Computed values

With PBEsol on r²SCAN geometries, we obtain for dissolved Au in Mo3Al (space group Pm-3n) (rich limits set by the pure elements or spontaneous vacancies, ignoring other compounds) (remark: the same calculation in r2SCAN missed its lab check; this route is in doubt) an equilibrium activation energy of diffusion by Mo vacancies, from its most stable site (Mo-rich) of 6.76 eV and an equilibrium activation energy of diffusion by Mo vacancies, from its most stable site (Al-rich) of 5.28 eV.

With optB86b-vdW on r²SCAN geometries, we obtain for dissolved Os in MoP (space group P-6m2) (rich limits set by the pure elements or spontaneous vacancies, ignoring other compounds) (remark: the same calculation in r2SCAN missed its lab check; this route is in doubt) an equilibrium activation energy of diffusion by Mo vacancies, from its most stable site (Mo-rich) of 5.99 eV, an equilibrium activation energy of diffusion by P vacancies, from its most stable site (Mo-rich) of 5.09 eV, an equilibrium activation energy of diffusion by Mo vacancies, from its most stable site (P-rich) of 4.62 eV and an equilibrium activation energy of diffusion by P vacancies, from its most stable site (P-rich) of 9.21 eV.

With RPBE on r²SCAN geometries, we obtain for La impurity in molybdenum mononitride (space group Pnma) (element-rich limits at μ$_i$ = μ$_i$(pure element) or where a vacancy formation energy reaches zero, other compounds neglected) (remark: the same calculation in r2SCAN missed its lab check; the perfect host can distort, which makes this less sure; this route is in doubt) an equilibrium activation energy of diffusion by Mo vacancies, from its most stable site (Mo-rich) of 2.34 eV and an equilibrium activation energy of diffusion by Mo vacancies, from its most stable site (N-rich) of 1.90 eV.

With DFT (r2SCAN), we obtain for dissolved Nb in MoSi2 (space group I4/mmm) (rich limits set by the pure elements or spontaneous vacancies, ignoring other compounds) (remark: this method missed its lab check; may not be converged with the cell's size; this route is in doubt) an equilibrium activation energy of diffusion by Mo vacancies, from its most stable site (Mo-rich) of 10.34 eV and an equilibrium activation energy of diffusion by Mo vacancies, from its most stable site (Si-rich) of 8.93 eV.

With DFT (r2SCAN), we obtain for dissolved Ga in Mo2C (space group Pbcn) (rich limits set by the pure elements or spontaneous vacancies, ignoring other compounds) (remark: this method missed its lab check) an equilibrium activation energy of diffusion by Mo vacancies, from its most stable site (Mo-rich) of 4.95 eV and an equilibrium activation energy of diffusion by Mo vacancies, from its most stable site (C-rich) of 4.70 eV.

Calculations on dissolved Sn in Mo3Si (space group Pm-3n) (rich limits set by the pure elements or spontaneous vacancies, ignoring other compounds) with DFT (r2SCAN) (remark: this method missed its lab check; this route is in doubt) yield an equilibrium activation energy of diffusion by Mo vacancies, from its most stable site (Mo-rich) of 7.03 eV and an equilibrium activation energy of diffusion by Mo vacancies, from its most stable site (Si-rich) of 4.83 eV.